| Crystal | Symmetry | Method | Result |
|---|---|---|---|
| Tl4Pu3ZrS8 | R-3m | r2SCAN+rVV10 | density of states at the Fermi level 0.47 per eV per atom |
| HfTiSbAs | P-6m2 | r²SCAN | Re(ε) at 633 nm 6.0; imaginary dielectric function ε2(633 nm) 18 |
| Ta2Nb6W | P-1 | r²SCAN | density of states at the Fermi level 1.17 per eV per atom |
| Sc3NiRu2Ga3 | P-62m | r²SCAN | Sc 3d contribution to N(EF) in states per eV per Sc atom 0.67; Ni 3d contribution to N(EF) in states per eV per Ni atom 0.47; Ru 4d contribution to N(EF) in states per eV per Ru atom 0.69; Ga 4s contribution to N(EF) in states per eV per Ga atom 0.043; Ga 4p contribution to N(EF) in states per eV per Ga atom 0.56 |
| Rh2IrPt | Pmmm | r²SCAN | imaginary dielectric function ε2 (interband only) at 0.5 eV 319; imaginary dielectric function ε2 (interband only) at 0.75 eV 126; imaginary dielectric function ε2 (interband only) at 1 eV 71; imaginary dielectric function ε2 (interband only) at 1.25 eV 54; imaginary dielectric function ε2 (interband only) at 1.5 eV 43; imaginary dielectric function ε2 (interband only) at 2 eV 30 |
| TlAgNpCl6 | P-31c | r2SCAN+rVV10 | Np-site μ_spin magnitude (incl. SOC) 2.73 μ_B; total spin magnetization with SOC 2.87 μB per formula unit |
| Cu2BS3 | Cmc21 | r²SCAN | R at λ = 450 nm 15 %; R at λ = 550 nm 13 %; R at λ = 633 nm 7 %; R at λ = 650 nm 6 % |
| LaBi3 | I4/mmm | r2SCAN+rVV10 | Bi–Bi nearest-neighbor distance 3.33 Å; NN La–Bi separation 3.33 Å |